| crystal | system | theory | remark | result |
|---|---|---|---|---|
| SiGe etching by aqueous OH⁻ plus N(CH3)4⁺ (cluster GeH3-SiH3, Ge-Si bond broken) | direct mechanism with no adduct intermediate, 3 additional explicit waters, preformed etchant complex at 1 mol/L | PBE0-D3(BJ)/SMD//B3LYP-D4 | this method missed its lab check; ωB97M-V's barriers for Ge and SiGe are far above those from measured etch rates | Gibbs energy barrier at 25 °C (largest rise from the reactants or any minimum reached first) 104.7 kJ/mol; log10 of the Eyring rate per bond in s⁻¹ (25 °C, 1 mol/L of preassociated etchant) -5.6 |
| water attack on cluster-modeled SiGe (Ge(SiH3)(OH)2-SiH3) with Ge-Si bond rupture in aqueous solution | pure water, 6 explicit water molecules added, direct reaction, no adduct formed | ωB97M-V/SMD//B3LYP-D4 | this method missed its lab check; ωB97M-V's barriers for Ge and SiGe are far above those from measured etch rates | Gibbs energy barrier at 25 °C (largest rise from the reactants or any minimum reached first) 151.5 kJ/mol; log10 of the Eyring rate per bond in s⁻¹ (25 °C, in pure water) -13.7 |
| aqueous-phase reaction of F⁻ with the hafnium silicate model cluster SiF3–OHf(OH)3 that breaks the Si–O bond | 3 extra explicit H2O, [etchant] = 1 M, associative pathway | PBE0-D3(BJ)/SMD//B3LYP-D4 | this method missed its lab check; the metal has fewer neighbors than in many solids, so may react far more easily than its film; the metal may hold too few waters; forms with a further bridge, which can be much lower, were left out | Gibbs energy barrier at 25 °C (largest rise from the reactants or any minimum reached first) 40.4 kJ/mol; log10 of the Eyring rate per bond in s⁻¹ (25 °C, 1 mol/L of etchant) 5.7 |
| the aqueous cleavage of the Ge-Ge bond of GeH(OH)2-GeH3 (a cluster model of germanium) by HF with H3O⁺ | 3 further explicit waters, etchant at 1 mol/L, its parts already together, associative path | LC-ωPBE-D3(BJ)/SMD//B3LYP-D4 | this method missed its lab check; ωB97M-V's barriers for Ge and SiGe are far above those from measured etch rates | Gibbs energy barrier at 25 °C (largest rise from the reactants or any minimum reached first, even off the path) 176.8 kJ/mol; log10 of the Eyring rate per bond in s⁻¹ (25 °C, 1 mol/L of preassociated etchant) -18.2 |
| the aqueous cleavage of the Ge-Si bond of Ge(OH)F2-SiH3 (a cluster model of SiGe) by water | 3 further explicit waters, in pure water, an alternative to the lowest path found, associative path | PBE0-D3(BJ)/SMD//B3LYP-D4 | this method missed its lab check; rough, as a constrained structure stands in for a saddle; ωB97M-V's barriers for Ge and SiGe are far above those from measured etch rates | Gibbs energy barrier at 25 °C (largest rise from the reactants or any minimum reached first) 185.7 kJ/mol |
| the aqueous cleavage of the Si-Si bond of Si(SiH3)F2-SiH3 (a cluster model of silicon) by OH⁻ | 2 further explicit waters, etchant at 1 mol/L, an alternative to the lowest path found, associative path | ωB97M-V/C-PCM//B3LYP-D4 | this method missed its lab check; rough, as a constrained structure stands in for a saddle | Gibbs energy barrier at 25 °C (largest rise from the reactants or any minimum reached first) 40.5 kJ/mol |
| reaction in which HF, acting with the H3O⁺ cation, splits the Hf–O bond of Hf(OSiH3)2(OH)–OSiH3 (a cluster model of hafnium silicate) in water | 3 extra explicit H2O, [preassociated etchant] = 1 M, via initial coordination of the entering group to the metal | ωB97M-V/C-PCM//B3LYP-D4 | this method missed its lab check; the metal has fewer neighbors than in many solids, so may react far more easily than its film; the metal may hold too few waters; ωB97M-V's barriers on metals are below measured ones; forms with a further bridge, which can be much lower, were left out | Gibbs energy barrier at 25 °C (largest rise from the reactants or any minimum reached first, even off the path) 29.9 kJ/mol; log10 of the Eyring rate per bond in s⁻¹ (25 °C, 1 mol/L of preassociated etchant) 7.5 |
| HF2⁻-induced splitting of WO2(OH)-OWO2OH (WO3 model cluster) at its W–O bond under aqueous conditions | explicit solvation by 3 further H2O, 1 mol dm⁻³ etchant, mechanism in which the metal first coordinates the new ligand | PBE0-D3(BJ)/SMD//B3LYP-D4 | this method missed its lab check; the metal has fewer neighbors than in many solids, so may react far more easily than its film; the metal may hold too few waters; ωB97M-V's barriers on metals are below measured ones; forms with a further bridge, which can be much lower, were left out | Gibbs energy barrier at 25 °C (largest rise from the reactants or any minimum reached first) 49.7 kJ/mol; log10 of the Eyring rate per bond in s⁻¹ (25 °C, 1 mol/L of etchant) 4.1 |
| acid hydrolysis of the Si-O bond in Si(OH)3-OH by aqueous H3O⁺ | 1 further explicit water, etchant at 1 mol/L, associative path | LC-ωPBE-D3(BJ)/SMD//B3LYP-D4 | this method missed its lab check; with so few waters the barrier may be far off | Gibbs energy barrier at 25 °C (largest rise from the reactants or any minimum reached first) 59.3 kJ/mol; log10 of the Eyring rate per bond in s⁻¹ (25 °C, 1 mol/L of etchant) 2.4 |
| In-O cleavage by HCl(aq) in a model of In silicate (cluster: [In(OH)3-OSi(OH)3]⁻) | pathway via initial coordination of the entering group to the metal, an alternative to the lowest one located, 3 additional explicit waters, preassembled etchant at 1 mol/L | LC-ωPBE-D3(BJ)/SMD//B3LYP-D4 | this method missed its lab check; the metal has fewer neighbors than in many solids, so may react far more easily than its film; the metal may hold too few waters; ωB97M-V's barriers on metals are below measured ones; forms with a further bridge, which can be much lower, were left out | Gibbs energy barrier at 25 °C (largest rise from the reactants or any minimum reached first) 28.1 kJ/mol |
| Si(OSiH3)2(SiH3)-H + NH2O⁻ (Si-H cleavage in water, Si native oxide cluster model) | 3 added explicit waters, c(etchant) = 1 mol/L, associative path instead of the lowest path located | ωB97M-V/C-PCM//B3LYP-D4 | this method missed its lab check; rough, as a constrained structure stands in for a saddle | Gibbs energy barrier at 25 °C (largest rise from the reactants or any minimum reached first) 51.7 kJ/mol |
| wet-etch step in which HF and H3O⁺ in water jointly break the Si-N bond of the SiCN cluster model Si(NH2)3-N(CH3)SiH3 | with 3 extra waters treated explicitly, 1 mol L⁻¹ preassembled etchant, via an associative path other than the lowest path identified | r2SCAN-D4/SMD//B3LYP-D4 | this method missed its lab check; rough, as a constrained structure stands in for a saddle; ωB97M-V's Si-N barriers are far below those from measured etch rates | Gibbs energy barrier at 25 °C (largest rise from the reactants or any minimum reached first) 50.5 kJ/mol |
| wet-chemical oxidation of the Ge-Si bond in SiGe (GeH(OH)2-SiH3 cluster) by F⁻-containing aqueous H2O2 | 1 mol dm⁻³ preassociated etchant, 3 further water molecules treated explicitly, oxidation in more than one elementary step | ωB97M-V/SMD//B3LYP-D4 | this method missed its lab check; ωB97M-V's barriers for Ge and SiGe are far above those from measured etch rates | Gibbs energy barrier at 25 °C (largest rise from the reactants or any minimum reached first) 70.2 kJ/mol; log10 of the Eyring rate per bond in s⁻¹ (25 °C, 1 mol/L of preassociated etchant) 0.5 |
| the aqueous oxidation of the Si-Si bond of SiH2-Si on an edge of a ten-atom cage cut from silicon and capped with H, as on a (100) face (a cluster model of silicon) by ClO⁻ | 3 further explicit waters, etchant at 1 mol/L, multistep oxidation | r2SCAN-D4/SMD//B3LYP-D4 | this method missed its lab check; only the oxidant's O transfer was searched, and its Cl transfer may be much faster | Gibbs energy barrier at 25 °C (largest rise from the reactants or any minimum reached first) 43.0 kJ/mol; log10 of the Eyring rate per bond in s⁻¹ (25 °C, 1 mol/L of etchant) 5.3 |
| aqueous cleavage of the Ge-Si bond of Ge(OH)-Si at a corner of a ten-atom cage cut from silicon and capped with H, as on a (111) face, with Si elsewhere (a cluster model of SiGe) by F⁻ | 3 added explicit waters, c(etchant) = 1 mol/L, associative path instead of the lowest path located | r2SCAN-D4/SMD//B3LYP-D4 | this method missed its lab check; ωB97M-V's barriers for Ge and SiGe are far above those from measured etch rates | Gibbs energy barrier at 25 °C (largest rise from the reactants or any minimum reached first) 133.2 kJ/mol |
| the aqueous cleavage of the Ge-Ge bond of Ge(OGeH3)2(GeH3)-GeH3 (a cluster model of germanium under its native oxide) by HF2⁻ | 3 further explicit waters, etchant at 1 mol/L, direct path with no adduct | PBE0-D3(BJ)/SMD//B3LYP-D4 | this method missed its lab check; ωB97M-V's barriers for Ge and SiGe are far above those from measured etch rates | Gibbs energy barrier at 25 °C (largest rise from the reactants or any minimum reached first) 125.8 kJ/mol; log10 of the Eyring rate per bond in s⁻¹ (25 °C, 1 mol/L of etchant) -9.3 |
| the aqueous oxidation of the Si-Si bond of SiH(OH)2-SiH3 (a cluster model of silicon) by peracetic acid with HF | 3 further explicit waters, etchant at 1 mol/L, its parts already together, multistep oxidation | PBE0-D3(BJ)/SMD//B3LYP-D4 | this method missed its lab check | Gibbs energy barrier at 25 °C (largest rise from the reactants or any minimum reached first) 59.3 kJ/mol; log10 of the Eyring rate per bond in s⁻¹ (25 °C, 1 mol/L of preassociated etchant) 2.4 |
| the aqueous oxidation of the Si-As bond of SiH2(OH)-AsH2 (a cluster model of arsenic-doped silicon) by ClO⁻ | 3 further explicit waters, etchant at 1 mol/L, an alternative to the lowest path found, multistep oxidation | ωB97M-V/C-PCM//B3LYP-D4 | this method missed its lab check; only the oxidant's O transfer was searched, and its Cl transfer may be much faster | Gibbs energy barrier at 25 °C (largest rise from the reactants or any minimum reached first) 42.8 kJ/mol |
| breaking of the Si-N bond by OH⁻(aq) in SiN_x modeled as the cluster Si(OH)3-NHSiH3 | 1 further explicit water, etchant at 1 mol/L, associative path | ωB97M-V/C-PCM//B3LYP-D4 | this method missed its lab check; with so few waters the barrier may be far off; ωB97M-V's Si-N barriers are far below those from measured etch rates | Gibbs energy barrier at 25 °C (largest rise from the reactants or any minimum reached first) 53.1 kJ/mol; log10 of the Eyring rate per bond in s⁻¹ (25 °C, 1 mol/L of etchant) 3.5 |
| Si–F bond cleavage in Si(OH)3-F by OH⁻ in aqueous solution | 6 added explicit waters, c(etchant) = 1 mol/L, associative path instead of the lowest path located | ωB97M-V/SMD//B3LYP-D4 | this method missed its lab check | Gibbs energy barrier at 25 °C (largest rise from the reactants or any minimum reached first) 61.4 kJ/mol |
| the aqueous cleavage of the Si-Si bond of SiF3-SiH2F (a cluster model of silicon) by HF2⁻ | 3 further explicit waters, etchant at 1 mol/L, an alternative to the lowest path found, associative path | PBE0-D3(BJ)/SMD//B3LYP-D4 | this method missed its lab check | Gibbs energy barrier at 25 °C (largest rise from the reactants or any minimum reached first) 70.9 kJ/mol |
| the aqueous cleavage of the Zr-N bond of ZrF3-NHZr(OH)3 (a cluster model of the oxidised surface of a nitride of Zr) by HF2⁻ | 3 further explicit waters, etchant at 1 mol/L, a path on which the metal first binds the new group | ωB97M-V/C-PCM//B3LYP-D4 | this method missed its lab check; the metal has fewer neighbors than in many solids, so may react far more easily than its film; the metal may hold too few waters; ωB97M-V's barriers on metals are below measured ones; forms with a further bridge, which can be much lower, were left out | Gibbs energy barrier at 25 °C (largest rise from the reactants or any minimum reached first) 58.3 kJ/mol; log10 of the Eyring rate per bond in s⁻¹ (25 °C, 1 mol/L of etchant) 2.6 |
| OH⁻-induced splitting of Sn(OH)F2-OSn(OH)3 (SnO2 model cluster) at its Sn–O bond under aqueous conditions | 3 extra explicit H2O, [etchant] = 1 M, hydrolysis pathway | r2SCAN-D4/SMD//B3LYP-D4 | this method missed its lab check; the metal has fewer neighbors than in many solids, so may react far more easily than its film; the metal may hold too few waters; ωB97M-V's barriers on metals are below measured ones; forms with a further bridge, which can be much lower, were left out | Gibbs energy barrier at 25 °C (largest rise from the reactants or any minimum reached first) 56.7 kJ/mol; log10 of the Eyring rate per bond in s⁻¹ (25 °C, 1 mol/L of etchant) 2.9 |
| Si–O bond cleavage in the low-k organosilicate cluster model Si(CH3)2(OH)–OSiH3 by HF with H3PO4 in aqueous solution | 3 extra explicit H2O, [preassociated etchant] = 1 M, associative mechanism | LC-ωPBE-D3(BJ)/SMD//B3LYP-D4 | this method missed its lab check | Gibbs energy barrier at 25 °C (largest rise from the reactants or any minimum reached first) 74.8 kJ/mol; log10 of the Eyring rate per bond in s⁻¹ (25 °C, 1 mol/L of preassociated etchant) -0.3 |
| aqueous cleavage of the Si-H bond of SiH2(NH2)-H (a cluster model of hydrogen-rich nitride or polysilazane) by HF | 3 added explicit waters, c(etchant) = 1 mol/L, associative path instead of the lowest path located | PBE0-D3(BJ)/SMD//B3LYP-D4 | this method missed its lab check | Gibbs energy barrier at 25 °C (largest rise from the reactants or any minimum reached first) 99.6 kJ/mol |
| H2O2/NH3 oxidation of the Ge-Ge bond in GeH2(OH)-GeH3, a cluster model of germanium, in water | +3 explicit H2O, [preassociated etchant] = 1 M, one-step oxidation | LC-ωPBE-D3(BJ)/SMD//B3LYP-D4 | this method missed its lab check; ωB97M-V's barriers for Ge and SiGe are far above those from measured etch rates | Gibbs energy barrier at 25 °C (largest rise from the reactants or any minimum reached first) 139.2 kJ/mol; log10 of the Eyring rate per bond in s⁻¹ (25 °C, 1 mol/L of preassociated etchant) -11.6 |